DFT results

Calculations on BiCuNi2O6 [Pnnm, #58] with r²SCAN+U+rVV10 yield a D_calc of 7.53 g/cm3 and an energy relative to competing phases of 121 meV atom⁻¹.
Calculations on Sr9La6Al6Tc4O35 [Immm, #71] with r²SCAN yield a net spin moment of 0.00 μB/atom.